Ni(CH2CHCH2)/Ni2Al3(10-11) (Al-terminated)
functional: rev-vdW-DF2
closest Ni(ads)–Al(surf) contact: 2.32 Å
closest C(ads)–Al(surf) contact: 2.43 Å
longest Ni-C bond length in the adsorbate: 2.13 Å
longest C-H bond length in the adsorbate: 1.10 Å
longest C-C bond length in the adsorbate: 1.45 Å